Computed values

r2SCAN on HSE06 geometries run on α-Al2O3, O–Ga complex (O_i–Ga_Al), charge +1, spin 1/2, about C1 symmetry, nucleus: O with 3 Al at 1.87 to 1.99 Å and 1 Ga at 1.90 Å, 2.36 Å from the atom with the most spin (remark: in a test radical the isotropic part was over 25% off the all-electron value) finished: isotropic hyperfine parameter a for ¹⁷O = -8.94 MHz, axial component of the ¹⁷O hyperfine tensor, (A∥ − A_iso)/2 = -7.01 MHz
DD-PBE0 on HSE06 geometries run on monoclinic HfO2 (P21/c), Cu–C complex (Cu_i–C_O), charge 0, spin 1/2, on the O site with 4 Hf at a mean 2.20 Å, about C1 symmetry, nucleus: O with 1 Cu at 1.98 Å and 3 Hf at 2.11 to 2.20 Å, 3.04 Å from the atom with the most spin finished: isotropic hyperfine parameter a for ¹⁷O = -4.63 MHz, axial component of the ¹⁷O hyperfine tensor, (A∥ − A_iso)/2 = -3.56 MHz, nuclear quadrupole coupling constant of ¹⁷O = -1.82 MHz, spin density integrated over the atom's Voronoi cell = 0.018 electrons
DFT-HSE06 run on wurtzite ZnO (P63mc), N–In complex (N_O–In_Zn), charge +1, spin 1/2, about C1 symmetry, nucleus: O with 4 Zn at 1.96 to 2.05 Å, 3.19 Å from the atom with the most spin finished: isotropic hyperfine parameter a for ¹⁷O = -7.65 MHz, axial component of the ¹⁷O hyperfine tensor, (A∥ − A_iso)/2 = -7.79 MHz, nuclear quadrupole coupling constant of ¹⁷O = -0.86 MHz, η = 0.14, spin density integrated over the atom's Voronoi cell = 0.043 electrons, s-projected spin magnetization within the atom's PAW sphere = 0.001 electrons
r2SCAN on HSE06 geometries run on MgO (Fm-3m), B on Mg's site next to Li on Mg's site, charge -1, spin 1/2, about Cs symmetry, nucleus: O with 5 Mg at 1.96 to 2.05 Å, 2.8 Å from the atom with the most spin, mean of 2 alike (remark: in a test radical the isotropic part was over 25% off the all-electron value) finished: isotropic hyperfine parameter a for ¹⁷O = -41.9 MHz, axial component of the ¹⁷O hyperfine tensor, (A∥ − A_iso)/2 = -4.38 MHz
DD-PBE0 on HSE06 geometries run on HfZrO4 (Pc), Y–N complex (Y_Hf–N_O), polar orthorhombic phase, Hf and Zr in alternate (001) planes, charge +3, spin 1/2, on the O site with 2 Hf and 1 Zr at a mean 2.11 Å, about C1 symmetry, nucleus: O with 2 Zr at 2.13 to 2.25 Å and 2 Hf at 2.13 to 2.34 Å, 2.53 Å from the atom with the most spin finished: isotropic hyperfine parameter a for ¹⁷O = -3.60 MHz, axial component of the ¹⁷O hyperfine tensor, (A∥ − A_iso)/2 = -3.24 MHz, nuclear quadrupole coupling constant of ¹⁷O = -1.38 MHz, spin density integrated over the atom's Voronoi cell = 0.018 electrons
DFT-HSE06 run on monoclinic ZrO2, Be replacing Zr (Be_Zr), charge -1, spin 1/2, about C1 symmetry, nucleus: O with 3 Zr at 2.12 to 2.27 Å and 1 O at 2.19 Å, with the most spin (remark: this charge is never the stable one) finished: isotropic hyperfine parameter a for ¹⁷O = -38.3 MHz, axial component of the ¹⁷O hyperfine tensor, (A∥ − A_iso)/2 = -103 MHz, nuclear quadrupole coupling constant of ¹⁷O = -10.7 MHz, η = 0.10, spin density integrated over the atom's Voronoi cell = 0.656 electrons, s-projected spin magnetization within the atom's PAW sphere = 0.009 electrons
PBEsol on HSE06 geometries run on hafnon (HfSiO4), Y–F complex (Y_Hf–F_O), charge -1, spin 1/2, about Cs symmetry, nucleus: O with 1 Si at 1.63 Å and 2 Hf at 2.10 to 2.16 Å, 1.63 Å from the atom with the most spin (remark: this charge is never the stable one) finished: isotropic hyperfine parameter a for ¹⁷O = -94.1 MHz, axial component of the ¹⁷O hyperfine tensor, (A∥ − A_iso)/2 = -9.27 MHz, nuclear quadrupole coupling constant of ¹⁷O = -2.40 MHz, spin density integrated over the atom's Voronoi cell = 0.071 electrons
DFT-HSE06 run on bixbyite In2O3, Rh replacing In (Rh_In), charge +1, spin 1/2, on the In site with 6 O at a mean 2.18 Å, about Ci symmetry, nucleus: O with 4 In at 2.11 to 2.24 Å, 4.06 Å from the atom with the most spin, mean of 2 alike finished: isotropic hyperfine parameter a for ¹⁷O = -3.85 MHz, axial component of the ¹⁷O hyperfine tensor, (A∥ − A_iso)/2 = -2.18 MHz, nuclear quadrupole coupling constant of ¹⁷O = -1.64 MHz, η = 0.71, spin density integrated over the atom's Voronoi cell = 0.012 electrons, s-projected spin magnetization within the atom's PAW sphere = 0.001 electrons
PBEsol on HSE06 geometries run on A-La2O3, Y–Y complex (Y_La–Y_La), charge +1, spin 1/2, about Cs symmetry, nucleus: O with 2 Y at 2.28 Å, 1 O at 2.36 Å and 2 La at 2.50 to 2.74 Å, 2.36 Å from the atom with the most spin finished: isotropic hyperfine parameter a for ¹⁷O = -36.3 MHz, axial component of the ¹⁷O hyperfine tensor, (A∥ − A_iso)/2 = -56.1 MHz, nuclear quadrupole coupling constant of ¹⁷O = -6.36 MHz, spin density integrated over the atom's Voronoi cell = 0.376 electrons
DFT-HSE06 run on monoclinic Ga2O3, vacancy–Li complex (V_O–Li_Ga), charge -1, spin 1/2, on the O site with 3 Ga at a mean 1.91 Å and the Ga site with 6 O at a mean 2.00 Å, about C1 symmetry, nucleus: O with 3 Ga at 1.83 to 1.95 Å, 3.26 Å from the atom with the most spin (remark: this charge is never the stable one) finished: isotropic hyperfine parameter a for ¹⁷O = -12.3 MHz, axial component of the ¹⁷O hyperfine tensor, (A∥ − A_iso)/2 = -2.27 MHz, nuclear quadrupole coupling constant of ¹⁷O = 5.06 MHz, η = 0.41, spin density integrated over the atom's Voronoi cell = 0.025 electrons, s-projected spin magnetization within the atom's PAW sphere = 0.001 electrons
PBEsol on HSE06 geometries run on alpha-quartz SiO2, F–Zr complex (F_i–Zr_Si), charge 0, spin 1/2, about C1 symmetry, nucleus: O with 1 Si at 1.67 Å and 1 Zr at 2.16 Å, with the most spin finished: isotropic hyperfine parameter a for ¹⁷O = -22.4 MHz, axial component of the ¹⁷O hyperfine tensor, (A∥ − A_iso)/2 = -99.8 MHz, nuclear quadrupole coupling constant of ¹⁷O = -8.63 MHz, spin density integrated over the atom's Voronoi cell = 0.629 electrons